Computed values

According to self-consistent phonons (a learned potential corrected by PBEsol, on DFT's structure as the potential relaxed it when warm), Ba₂NF (#166) (temperature: 300) has a lowest static frequency in the superlattice at 300 K by SCPH in a potential corrected to PBEsol of 19 cm⁻¹, a static frequency of the softest mode that doubles the cell at 300 K by SCPH in a potential corrected to PBEsol of 19 cm⁻¹, a static frequency of the lowest optical mode at Γ at 300 K by SCPH in a potential corrected to PBEsol of 58 cm⁻¹, an anharmonicity σ at 300 K by SCPH as relaxed by a learned potential corrected to PBEsol of 0.42, a volume at 300 K by SCPH in a potential corrected to PBEsol of 22.66 Å³ per atom and a vibrational free energy at 300 K by SCPH in a potential corrected to PBEsol of -40.1 meV per atom.